Simulation summary

triclinic lithium titanium oxyphosphate by DD-r2SCANH → excess of the least direct gap over the band gap by DD-r2SCANH 0.00 eV
TlTeF5 (P21/m) by DD-r2SCANH with spin-orbit coupling → excess of the least direct gap over the band gap by DD-r2SCANH 0.22 eV
Ruddlesden–Popper PbCs2Br4 by DD-r2SCANH with spin-orbit coupling → excess of the least direct gap over the band gap by DD-r2SCANH 0.00 eV
LiCuTe (P4/nmm) by DD-r2SCANH with spin-orbit coupling → excess of the least direct gap over the band gap by DD-r2SCANH 0.38 eV